Simulation summary

GGA-PBEsol run on HoRu₂Sn₂ (I4/mmm) finished: net magnetic moment = 0.72 μB per atom
PET-OMat-S+D3(BJ) (machine-learned potential) run on Bi₂S₂Se (P3̄m1) finished: lowest optical phonon at the zone centre (negative if imaginary) = -44.40 cm⁻¹